Calculated properties

Q: What does DFT-LDA give for AgS [C2/c] (-0.8% biaxial strain parallel to (001))?
A: The density of states within about 0.2 eV of the Fermi level is 0.387 states/eV per atom, the mean Fermi velocity is 5.818 10⁵ m/s, the energy relative to the unstrained cell is 0.499 meV/atom and the mean in-plane stress, positive in tension is -0.489 GPa.

Task: estimate the PW91 result for Al3Cu2 [Immm] (uniaxial strain ∥ [100]: -0.8%).
Answer: density of states within about 0.2 eV of the Fermi level 0.349 states/eV per atom

Task: estimate the DFT (PBEsol) result for BaSb2 [P2_1/m] (uniaxial strain ∥ [010]: +3%) (remark: doubtful).
Answer: density of states within about 0.2 eV of the Fermi level 0.183 states/eV per atom

Task: estimate the DFT-LDA result for PbSnPF [Amm2].
Answer: density of states within about 0.2 eV of the Fermi level 0.256 states/eV per atom and mean Fermi velocity 4.931 10⁵ m/s

Task: estimate the DFT-LDA result for CsCl-type AuMg.
Answer: density of states within about 0.2 eV of the Fermi level 0.289 states/eV per atom and mean Fermi velocity 13.36 10⁵ m/s

Q: What does DFT (PBEsol) give for MoIrGe [P4/nmm]?
A: The density of states within about 0.2 eV of the Fermi level is 0.843 states/eV per atom.

Q: What does DFT (PBEsol) give for FeCo2MnNi4 [P-4m2]?
A: The density of states within about 0.2 eV of the Fermi level is 1.035 states/eV per atom, the spin polarisation near the Fermi level is -6.52 % and the largest spin moment on one atom is 2.748 μB.

Q: What does DFT (PBEsol) give for Hg2Se2TeZn [Immm]?
A: The density of states within about 0.2 eV of the Fermi level is 0.463 states/eV per atom.

Task: estimate the vdW-DF2 result for TaTe2 [R-3m].
Answer: density of states within about 0.2 eV of the Fermi level 0.771 states/eV per atom and mean Fermi velocity 3.679 10⁵ m/s

Task: estimate the DFT (PBEsol) result for B2Co3Sc [P6/mmm] (+1.5% biaxial strain parallel to (11-20)).
Answer: density of states within about 0.2 eV of the Fermi level 0.593 states/eV per atom

Task: estimate the DFT (PBEsol) result for CaO6PbRu2 [I-42m].
Answer: density of states within about 0.2 eV of the Fermi level 0.659 states/eV per atom, spin polarisation near the Fermi level -31.90 % and largest spin moment on one atom 0.978 μB

Task: estimate the optB88-vdW result for ReSSe [R3m].
Answer: density of states within about 0.2 eV of the Fermi level 0.961 states/eV per atom, mean Fermi velocity 2.442 10⁵ m/s, shear modulus (Hill average) 17.13 GPa, Young's modulus (Hill average) 45.54 GPa, elastic constant C11 89.32 GPa and elastic constant C12 13.88 GPa